Simulation summary

Compound  Space group  System  Method  Remark  Result
MnP-type PdSi  Pnma  antimony incorporated on the silicon sublattice, 1 of 16 replaced  r2SCAN meta-GGA  -  N(E) within ~0.4 eV of EF 0.285 states/eV per atom
ullmannite-type PdSbS  P213  tin incorporated on the antimony sublattice, 1 of 8 replaced  r2SCAN meta-GGA  -  N(E) within ~0.4 eV of EF 0.374 states/eV per atom
TaSnS4  P2/m  -  optB88-vdW  -  N(E) within ~0.4 eV of EF 0.317 states/eV per atom
tetragonal RhCo3Ni4Al8  P4/mmm  -  DFT (PBE)  -  N(E) within ~0.4 eV of EF 0.513 states/eV per atom
monoclinic Ge2Sn3  C2/m  neutral antisite germanium on the tin sublattice (next to 3 Ge and 1 Sn), 30-atom supercell  DFT-LDA  -  N(E) within ~0.4 eV of EF 0.104 states/eV per atom
rhombohedral Co3NiSi4  R3  aluminum incorporated on the silicon sublattice (next to 6 Co, 1 Ni and 6 Si), doped with 25% aluminum  r2SCAN meta-GGA  doubtful: the average over energy may be far from the value at the Fermi level itself, and can even change the other way  N(E) within ~0.4 eV of EF 0.408 states/eV per atom
cubic MoCoSi  F-43m  aluminum incorporated on the silicon sublattice, doped with 25% aluminum  LAK  doubtful: the average over energy may be far from the value at the Fermi level itself, and can even change the other way  N(E) within ~0.4 eV of EF 0.692 states/eV per atom; degree of spin polarisation around EF 78.61 %
KCoNiIn9  P-6m2  -  r2SCAN+rVV10  -  N(E) within ~0.4 eV of EF 0.277 states/eV per atom; E_mix (ref. KCo2In9 and KNi2In9, both P6/mmm) -3.078 meV/atom
orthorhombic Sc2Pt  Pnma  -  DFT (PBE)  -  N(E) within ~0.4 eV of EF 1.013 states/eV per atom
PdZnAl6  Pmmm  neutral Pd-on-Al antisite (site 3 of 3), 32-atom cell  DFT (PBEsol)  -  N(E) within ~0.4 eV of EF 0.373 states/eV per atom
Pt4Se5Te3  P3m1  Cl substituting for Te (site 1 of 3), 1 in 9  optB88-vdW  -  N(E) within ~0.4 eV of EF 0.336 states/eV per atom
tetragonal Cr3P  I-4  cobalt incorporated on the chromium sublattice (next to 12 Cr and 2 P), doped with 8.33% cobalt  PW91  -  N(E) within ~0.4 eV of EF 1.041 states/eV per atom
rhombohedral Rb4Au7Sn2  R-3m  -  r2SCAN meta-GGA  -  N(E) within ~0.4 eV of EF 0.247 states/eV per atom
Mg3Cd  P63/mmc  neutral Mg-on-Cd antisite, 24-atom cell  DFT (PBE)  -  N(E) within ~0.4 eV of EF 0.344 states/eV per atom
rutile-type RuO2  -  iridium incorporated on the ruthenium sublattice, 1 of 8 replaced  DFT (PBEsol)  -  N(E) within ~0.4 eV of EF 0.597 states/eV per atom
YRu2Si2  I4/mmm  Ce substituting for Y, 1 in 5  DFT (PBE)  -  N(E) within ~0.4 eV of EF 0.763 states/eV per atom
monoclinic MgAl  P2/m  -  WC  -  N(E) within ~0.4 eV of EF 0.433 states/eV per atom
W3MoGeSi7  Pm  neutral Si vacancy (site 2 of 7), 24-atom cell  rev-vdW-DF2  -  N(E) within ~0.4 eV of EF 0.368 states/eV per atom
trigonal HfWN2  P3  neutral tungsten vacancy (6-fold site), 36-atom supercell  DFT-LDA  -  N(E) within ~0.4 eV of EF 0.246 states/eV per atom
C15 CaNi2  -  -  r2SCAN+rVV10  -  N(E) within ~0.4 eV of EF 0.750 states/eV per atom
tetragonal YNi2Ge2  I4/mmm  neutral interstitial hydrogen atom, 25-atom supercell  DFT (PBE)  -  N(E) within ~0.4 eV of EF 0.588 states/eV per atom
Ru3Cu4Al3  Pm  -  DFT (PBEsol)  -  N(E) within ~0.4 eV of EF 0.566 states/eV per atom
monoclinic Fe3CoB4  Pm  phosphorus incorporated on the boron sublattice (site 3 of 4), doped with 6.25% phosphorus  DFT (PBE)  -  N(E) within ~0.4 eV of EF 0.752 states/eV per atom; degree of spin polarisation around EF -53.83 %; total spin magnetic moment of the cell 11.67 Bohr magnetons; largest local spin magnetic moment μ_spin 1.428 Bohr magnetons
orthorhombic MoReS2Te2  Imm2  bismuth incorporated on the tellurium sublattice (next to 2 Mo and 1 Re), doped with 25% bismuth  LAK  doubtful: the average over energy may be far from the value at the Fermi level itself, and can even change the other way  N(E) within ~0.4 eV of EF 0.284 states/eV per atom
InAlAs2  P-3m1  Zn substituting for Al, 1 in 9  r2SCAN meta-GGA  doubtful  N(E) within ~0.4 eV of EF 0.356 states/eV per atom
tetragonal TiNiSi2  P4/mmm  -  DFT-LDA  -  N(E) within ~0.4 eV of EF 0.494 states/eV per atom; arithmetic mean of the Voigt and Reuss shear moduli 56.21 GPa; Young's modulus (Voigt–Reuss–Hill average) 152.7 GPa; elastic stiffness constant C11 227.4 GPa; elastic stiffness constant C12 183.2 GPa; elastic stiffness constant C13 125.0 GPa
hexagonal Sr4Al3GaGe4  P-6m2  -  PBEsol+D3(BJ)  -  N(E) within ~0.4 eV of EF 0.417 states/eV per atom
1T-NbS2  -  bromine incorporated on the sulfur sublattice, +1% biaxial strain in the (0001) plane, 1/18 doping  r2SCAN+rVV10  -  N(E) within ~0.4 eV of EF 0.372 states/eV per atom
hexagonal TaC  P63mc  neutral carbon vacancy (site 1 of 2), 32-atom supercell  PW91  -  N(E) within ~0.4 eV of EF 0.425 states/eV per atom
CdAl4  R-3m  -  revPBE  doubtful  N(E) within ~0.4 eV of EF 0.371 states/eV per atom
hcp Ag  P63/mmc  at a (0001) biaxial strain of -0.75%  DFT (PBE)  -  N(E) within ~0.4 eV of EF 0.283 states/eV per atom
monoclinic NaNiO2  -  nitrogen incorporated on the oxygen sublattice, doped with 25% nitrogen  RPBE  -  N(E) within ~0.4 eV of EF 0.268 states/eV per atom; degree of spin polarisation around EF 89.00 %; total spin magnetic moment of the cell 0.997 Bohr magnetons; largest local spin magnetic moment μ_spin 0.765 Bohr magnetons